Computed values

Formula, Symmetry, Case, Theory, Result, observed
Hf5N2Sc2Zr, "Amm2, orthorhombic", -, PET-OMat-S (machine-learned potential), formation energy -0.72 eV/atom, -
2H-MoSe2, -, "Al(Mo) center, +3% (0001) epitaxial strain, dopant fraction 1/8", PET-OMat-S+D3(BJ) (machine-learned potential), substitution energy 2.06 eV, -
S2Se4Zr3, -, nanosheet, PBEsol, ionization energy 5.78 eV, -
InN4Sc2Y, "I-4m2, tetragonal", "(100) surface, film thickness 4.7 Å", PBE, surface energy 0.85 J/m2, -
Heusler Ni2MnSn, Fm-3m, "(110) surface, 4.2 Å film", MACE-MPA-0 (machine-learned potential), surface energy 1.20 J/m2, -
C2Mg, "I4/mmm, tetragonal", "(001) surface, film thickness 8.4 Å", HSE06@PBE, electron affinity 3.72 eV, -
scheelite-type SrMoO4, I41/a, "(001) surface, 12.2 Å film", PBEsol, ionization energy 7.18 eV, -
α-quartz SiO2, P3121, "(0001) surface, 5.5 Å film", PBE, electron affinity 4.65 eV, "SiO2 (amorphous): electron affinity = 0.9 eV (300 K, approximate)"
GaIn7N8, "P3m1, trigonal", "v(In)^{0} center (site 1 of 7), 48-atom supercell", PBE+D3, net spin moment of the cell 3.009 μB; largest spin moment on one atom 0.644 μB, -
LiNaPt4, "F-43m, cubic", "Ag(Na) center, site fraction 1/4", optB86b-vdW, density of states within about 0.4 eV of the Fermi level 0.426 states/eV per atom, -
LaO3Y, "P-3m1, trigonal", -, r²SCAN, lattice constant a 3.806 Å; lattice constant c 11.93 Å; density 6.121 g/cm³; mean distance to the nearest neighbour 2.356 Å; shortest distance between two atoms 2.264 Å, -
1T-Te2Ti, "P-3m1, trigonal", "nanosheet, layer count 5", rev-vdW-DF2, density of states within about 0.2 eV of the Fermi level 0.493 states/eV per atom, -